Simulation summary

PET-OMAD-S+D3(BJ) (machine-learned potential) predicts that ordered BeS$_{0.5}$Se$_{0.5}$ (I-42d, No. 122) (+1.6% [100] uniaxial strain) has a volume per atom of 15.1 Å^3/atom.
SevenNet-0 (machine-learned potential) predicts that Al$_{2}$Si$_{2}$S$_{3}$O$_{3}$ (P1, No. 1) has a volume per atom of 14.8 Å^3/atom.
PET-OMat-S (machine-learned potential) predicts that CaLa$_{2}$Au intermetallic (R-3m, No. 166) has a volume per atom of 37.0 Å^3/atom.
DFT (PBEsol) predicts that Ti3NiPd2Ge3 (Amm2) has a volume per atom of 14.6 Å^3/atom.